Simulation summary

At the GGA-PBEsol level, monoclinic Cd4 Pb4 S7 Se1 in Cm shows a volume per atom of 28.3 Å³/atom.
According to DFT-LDA, tetragonal Bi1 Cu1 O1 Se1 in P4/nmm (remark: doubtful: the gap is so narrow that the bands may be inverted) has a CBM effective mass of 0.13 m0.
At the PBE+D4 level, cubic mercuric oxide in F-43m shows an enthalpy of formation of -0.21 eV per atom. Experiment gives HgO (Pnma) a formation enthalpy of -90.7 kJ/mol (298.15 K, red form).
At the DFT-LDA level, rhombohedral O2 S2 Ta1 Y1 in R-3m shows a computed band gap of 0.00 eV.
According to GGA-PBEsol, Ba3Ti2SnO9 in Pmm2 (+3% uniaxial strain along [010]) has a volume per atom of 13.3 Å³/atom.
At the PBE+D4 level, tetragonal ordered Mg0.5Zn0.5O in P-4m2 (+1% biaxial strain in the (001) plane) shows a strain-induced change in total energy of 0.625 meV atom⁻¹ and a mean in-plane normal stress in the tension-positive convention of 0.805 GPa.
According to GGA-PBE, orthorhombic Ge2 O8 Si1 Zr1 in Cmmm (+1.6% biaxial strain in the (001) plane, other dimensions held) has a computed direct band gap of 2.021 eV.
At the GGA-PBE level, orthorhombic Br1 Cs1 F2 Tl1 in Imm2 shows a volume per atom of 29.4 Å³/atom.